β-silicon nitride, substitutional osmium on the silicon site, charge +1, spin 1/2, about Cs symmetry, nucleus: N with 2 Si at 1.73 to 1.75 Å and 1 Os at 1.88 Å, 1.88 Å from the atom with the most spin, mean of 2 alike / r²SCAN on HSE06 geometries / net spin on the atom (in its Voronoi cell) 0.158 electrons
NiSi2 (space group Fm-3m), Os on Si's site, rich limits set by the pure elements or spontaneous vacancies, ignoring other compounds / optB86b-vdW on r²SCAN geometries (remark: not checked against measurements) / solution energy (Ni-rich, Os from bulk Os) 0.22 eV / solution energy (Si-rich, Os from bulk Os) 0.71 eV
bromine-modified silicon (100) (starting surface: clean, p(2×2) asymmetric dimers, amount added: 8.5 atoms/nm²), recoil ejection of SiBr3 from the surface, outward momentum normal to the surface imparted to the entire SiBr₃ moiety, attached via 1 Si–Si bond with its Si lying 1.48 Å beneath the topmost atom, 1.18 nm² simulation cell, 0 K / r²SCAN+rVV10 on r²SCAN geometries (remark: the same calculation in r2SCAN missed its lab check on differences between elements' cohesive energies) / frozen-atom removal energy (to take neutral SiBr3 far away with every atom frozen) 2.82 eV
a free-standing (111) film of 6 cation layers cut from monoclinic (P21/c) HfO2, bare, doped with 1 Al for Hf and 1 interstitial H per 49 Å² cell, dopants in the second cation layer / r²SCAN on r²SCAN+rVV10 geometries (remark: the same calculation in r2SCAN+rVV10 missed its lab check) / segregation energy from the film's middle (negative if favorable) -0.199 eV per Al
a single Nb adatom at a B step (with a triangular microfacet) of Ru(0001) / r²SCAN+rVV10 (remark: this method missed its lab check on metal adatoms; the slab's magnetism may be an artefact) / adsorption energy at the step's foot, from the free atom (negative if bound) -7.312 eV
cubic tungsten (space group Pm3̄n), vacancy-mediated iridium diffusion, replacing tungsten, with a tungsten-site vacancy as its partner / r2SCAN meta-GGA (remark: not checked against measurements) / migration barrier (in all three dimensions) 3.61 eV / top of the highest hop in which the guest moves (above the lowest guest-vacancy pair) 3.54 eV / solute-vacancy binding energy (positive if they attract) 0.37 eV
non-crystalline SiOₓ of composition x = 1.5 (Si₄₄O₆₆ cell), one NH3 molecule / transition-state theory on rev-vdW-DF2 on r²SCAN+rVV10 geometries (remark: not checked against measurements; the glass is a bond-switching model; may hold only below about 10^3 Pa; for the intact gas, which may also react with the glass; uncertain by an order of magnitude or more; a real film may be far more permeable; in some cells a lower path may be missing, or the gas only turns or shifts at the saddle, or one of the path's saddles is unconfirmed, so the barrier may be too low) / log10 of the permeability in mol/(m s Pa) (dilute gas, 25 °C, median over 5 cells) -29.5
hydroxylated bixbyite In₂O₃(111), with 3.4 bridging OH per nm², reaction O-H* + SiCl4 → O-SiCl3* + HCl (first ligand exchange), slab area 1.78 nm² per cell / rev-vdW-DF2//r²SCAN+rVV10 (remark: not checked against measurements) / reaction energy (from the separated reactants to the separated products) -0.91 eV / reaction energy (from the separated reactants to the adsorbed products, before desorption) -1.19 eV / desorption energy of the gaseous product 0.28 eV
zincite (zinc oxide), substitutional technetium on the zinc site, charge +1, spin 2, about Cs symmetry, nucleus: Tc with 5 O at 2.05 to 2.19 Å, part of the defect and with the most spin / HSE06 hybrid DFT / net spin on the atom (in its Voronoi cell) 3.255 electrons / net s spin on the atom (in its PAW sphere) 0.016 electrons / net p spin on the atom (in its PAW sphere) 0.027 electrons / net d spin on the atom (in its PAW sphere) 2.915 electrons / net f spin on the atom (in its PAW sphere) 0.002 electrons
Rh(100) with adsorbed CHCHCCHCCH / rev-vdW-DF2 / net Bader charge on the adsorbate -0.77 e / work function change on adsorption (one adsorbate per 1.16 nm²) -0.57 eV / highest harmonic wavenumber of the adsorbate 2975 cm-1
gaseous Rh(MeCp)(CO)2, name: dicarbonyl(methylcyclopentadienyl)rhodium / binary-encounter-Bethe (BEB) theory on G0W0 levels//ωB97X-D3(BJ) (remark: not checked against measurements) / total electron-impact ionization cross section at 8 eV 0.113 Å² / total electron-impact ionization cross section at 10 eV 0.865 Å² / total electron-impact ionization cross section at 12 eV 2.23 Å² / total electron-impact ionization cross section at 15 eV 4.64 Å² / total electron-impact ionization cross section at 20 eV 10.1 Å² / total electron-impact ionization cross section at 30 eV 18.3 Å²
cubic BAs (space group F-43m), As on B's site, net spin 1 μB at charge +1 and 0 μB at charge 0 / HSE06 hybrid DFT (remark: from an extrapolated curve; such barriers missed their lab check, and real ones can be far lower) / classical capture barrier from the configuration-coordinate curves (electron capture at charge +1) 1.91 eV
the aqueous cleavage of the Zr-O bond of Zr(OH)3-OZr(OH)3 (a cluster model of ZrO2) by OH⁻, 4 further explicit waters, etchant at 1 mol/L, hydrolysis / LC-ωPBE-D3(BJ)/SMD//B3LYP-D4 (remark: this method missed its lab check; the change with temperature is unreliable; the metal has fewer neighbors than in many solids, so may react far more easily than its film; the metal may hold too few waters; ωB97M-V's barriers on metals are below measured ones; forms with a further bridge, which can be much lower, were left out) / log10 of the Eyring rate per bond in s⁻¹ (80 °C, 1 mol/L of etchant) 6.2
junction of amorphous HfO₂ and amorphous SiO₂ between TiN(001) slabs with its oxygen content raised by 1.7 atoms per square nanometer, interstitial H (3.2 Å into the electrode from the electrode's outer plane against the amorphous HfO2; nearest its centre are H at 0.0 Å, Ti at 1.8 Å and Ti at 1.8 Å) in a stack / PBEsol on r²SCAN geometries (remark: atoms' shifts narrowly missed their lab check; one small model of the interface; the stack has a lower, rebuilt form) / initial-state Ti 2p binding-energy shift caused by the defect (mean over 3 atoms 1.8 Å from the defect's centre) -0.04 eV / initial-state Ti 2p binding-energy shift caused by the defect (one atom 1.9 Å from the defect's centre) 0.02 eV / initial-state N 1s binding-energy shift caused by the defect (mean over 3 atoms 2.0 Å from the defect's centre, the lower in value of 2 sorts there) -0.03 eV / initial-state N 1s binding-energy shift caused by the defect (one atom 2.0 Å from the defect's centre, the higher in value of 2 sorts there) 0.02 eV / initial-state N 1s binding-energy shift caused by the defect (one atom 3.4 Å from the defect's centre) -0.03 eV / initial-state N 1s binding-energy shift caused by the defect (mean over 5 atoms 3.5 Å from the defect's centre) -0.03 eV
reaction NiCp(NO)* → Ni(Cp)* + NO* on Ni-terminated δ-Ni2Si(100) (axes b < a < c) precovered with 4.8 I per nm², cell cross-section 1.05 nm^2 / r²SCAN+rVV10//rev-vdW-DF2 (remark: the same calculation in rev-vdW-DF2 missed its lab check on clean surfaces' barriers; no saddle was found on the path) / energy of the proposed path's top above the adsorbed reactant 0.30 eV / energy of the proposed path's top relative to the gas-phase reactant -1.49 eV
Cl diffusion along the coincidence interface of Cu(111) with bcc Ta(110), heterointerface cell of 14:10 surface cells at 10.2°, Ta lattice strained to fit by 3.1% and -2.7% / r2SCAN meta-GGA (remark: this method missed its lab check; an idealized interface) / segregation energy from its most stable site in bulk Cu (negative if bound) -1.43 eV
alpha-Al2O3 (space group R-3c), Zr on Al's site next to interstitial H, charge -2, spin 1, about C3 symmetry, nucleus: Al with 6 O at 1.81 to 1.99 Å, 3.64 Å from the atom with the most spin, mean of 3 alike / DD-PBE0 on HSE06 geometries / quadrupole coupling eQVzz/h of ²⁷Al -4.95 MHz / net spin on the atom (in its Voronoi cell) 0.003 electrons
amorphous Ga-Zn mixed oxide with a molar Ga-to-Zn ratio of 1:5, Zn atom (neighbours O at 1.92 and 2.05 Å; H at 1.77 Å; nearest metal Zn at 2.35 Å; 1.53 Å from the defect) at an O vacancy with one H 2.6 Å away (charge -1; as H on metal; the missing O was bonded to 1 Ga and 2 Zn; the metals nearest to the vacant site are Zn at 1.4 Å, Zn at 1.5 Å, Zn at 1.8 Å, Ga at 2.5 Å and Zn at 2.9 Å) / LAK ΔSCF on r²SCAN geometries (remark: not checked against measurements; a learned potential made the glass; it may ionize in a larger cell; metals trap two of the electrons, and in HSE06 such forms are almost never as stable as charge +1; without the cell's charged background, about 0.2 eV higher per unit of positive charge) / core-level Zn 2p binding-energy shift (relative to its element's mean in the defect-free film) 0.37 eV
an O vacancy with added N near the interface of amorphous La2O3 on amorphous SiO2, 1.8 Å into the amorphous La2O3 from interface 1 / HSE06 hybrid DFT (remark: one site in one model; not checked against measurements) / binding energy (positive if bound) relative to a free N atom (charge 0 before and after) 5.82 eV / binding energy (positive if bound) relative to a free N atom (Fermi level at the CBM of amorphous La2O3) 8.55 eV
glassy GeS₂, one triplet O2 molecule, one amorphous cell, at the diffusion path's bottleneck, nearest atom 2.42 Å from its center in the gas-free matrix, minimum penetrant–matrix distance O–S 2.88 Å / r²SCAN+rVV10 (remark: not checked against measurements; a learned potential made the glass; the search can miss sites where the gas takes an electron or reacts; one of the path's saddles is unconfirmed, so the barrier may be too low) / barrier to permeation (highest point of the easiest path through the glass, relative to the free gas) 0.38 eV / barrier to diffusion (highest point of the easiest path through the glass, relative to the lowest site) 0.64 eV / zero-point correction to the barrier to permeation 0.04 eV
reaction HF* → F* + H* on Si-terminated IrSi(011) (axes b < a < c) precovered with 10.2 F per nm², cell cross-section 1.57 nm^2 / harmonic transition-state theory on r²SCAN+rVV10//rev-vdW-DF2 (remark: the same calculation in rev-vdW-DF2 missed its lab check on clean surfaces' barriers; the surface itself rearranges; the layer rearranges into a lower form than its reference; an adsorbed state may be short-lived; the layer has a lower arrangement that the search missed; counts from the reactant's rearranged layer; the search may have missed a lower arrangement of the layer; may include a further rebuilding of the surface) / log10 of the forward rate constant in s⁻¹ (200 °C) 5.5 / log10 of the forward rate constant in s⁻¹ (300 °C) 6.7 / log10 of the forward rate constant in s⁻¹ (400 °C) 7.5
monoclinic hafnium oxide, complex of substitutional scandium on the hafnium site and substitutional lutetium on the hafnium site, charge -1, spin 1/2, about C1 symmetry, nucleus: Hf with 7 O at 2.04 to 2.23 Å, 2.2 Å from the atom with the most spin / DD-PBE0 on HSE06 geometries (remark: this charge is never the stable one; the isotropic part lacks core polarization) / isotropic ¹⁷⁷Hf hyperfine coupling a -16.2 MHz / axial ¹⁷⁷Hf hyperfine coupling b (A∥ = a + 2b) -0.68 MHz
atomic F adsorbed on Al-terminated D023-ZrAl3(110) / detailed balance with unit sticking on RPBE//rev-vdW-DF2 (remark: the same calculation in rev-vdW-DF2 missed its lab check on binding energies) / log10 of the desorption rate constant in s⁻¹ (200 °C) -41.2 / log10 of the desorption rate constant in s⁻¹ (300 °C) -31.5 / log10 of the desorption rate constant in s⁻¹ (400 °C) -24.6
reaction Ru(dmbd)(CO)3* → Ru(CO)3* + dmbd* on Al-terminated RuAl(100) precovered with 4.3 C2H5 per nm², 1.61 nm² cell, dmbd: 2,3-dimethylbutadiene / harmonic transition-state theory on r²SCAN+rVV10//rev-vdW-DF2 (remark: the same calculation in rev-vdW-DF2 missed its lab check on clean surfaces' barriers; a lower path may have been missed; DFT didn't follow the whole path; may be too fast, as any rise to the separated fragments isn't counted) / log10 of the forward rate constant in s⁻¹ (200 °C) -3.9 / log10 of the forward rate constant in s⁻¹ (300 °C) -0.9 / log10 of the forward rate constant in s⁻¹ (400 °C) 1.2 / log10 of the reaction probability per collision from the gas (300 °C, if the layer doesn't block it) -13.6